Crystal & Space group & Theory & min. direct gap minus E$_g$ (optimally tuned hybrid DFT) [eV] \\
\hline
Bi$_2$(SeO$_4$)(TeO$_3$)$_2$ & C2/c & an optimally tuned hybrid (PBE-based, with a spin-orbit correction) & 0.12 \\
barium mercury sulfide BaHgS$_2$ & Pmc2$_1$ & an optimally tuned hybrid (PBE-based, with a spin-orbit correction) & 0.08 \\
Pb2ZrTiO6 & P4mm & an optimally tuned hybrid (PBE-based, with a spin-orbit correction) & 0.45 \\
BiF3 & Pnma & an optimally tuned hybrid (PBE-based, with a spin-orbit correction) & 0.13 \\